| formula | case | method | remark | result |
|---|---|---|---|---|
| O on N's site with added H near the interface of Si3N4 on the polar faces of GaN | d = 1.4 Å into GaN, interface 1: Ga-polar GaN(0001)/Si3N4 | HSE06 | one site in one model; this method missed its lab check | isotropic hyperfine coupling constant A_iso of the 69Ga nucleus with the most spin density, charge state +1 1606.4 MHz |
| an O vacancy near the interface of HfO2 on Ga-terminated GaAs(001) | 1.1 Å into the amorphous HfO2 from interface 2, the lower cation-terminated (001) face of GaAs against HfO2, at a site bonded to 1 Ga + 2 Hf | HSE06 | one site in one model; this method missed its lab check | isotropic hyperfine coupling constant A_iso of the 69Ga nucleus with the most spin density, charge state +1 1117.5 MHz |
| near-interface V_As in a pseudomorphic Al0.25Ga0.75As/GaAs(001) heterostructure | interface 1, 6.4 Å into GaAs, 4×Ga coordination | HSE06 | one site in one model; the defect moves or rebonds away from this site; this method missed its lab check | isotropic hyperfine coupling constant A_iso of the 69Ga nucleus with the most spin density, charge state -2 -152.0 MHz |
| nitrogen vacancy near the HfO2/GaN(0001) interface | 4.1 Å into GaN from interface 1, Ga-face GaN (0001) / HfO2, 4-fold Ga coordination | HSE06 | one site in one model; this method missed its lab check | isotropic hyperfine coupling constant A_iso of the 69Ga nucleus with the most spin density, charge state 0 859.6 MHz |